Simulation summary

La4RhAg3 (space group Pmm2, orthorhombic), (100)-plane biaxial strain: -2.25% by r2SCAN meta-GGA → atomic volume 27.2 Å³ per atom